First-principles data

1. Ni5Ir2Al5Si3 (Pmm2): r²SCAN calculated energy gap 0.0 eV
2. CuMg4O5 (P1): r2SCAN+U calculated energy gap 1.5 eV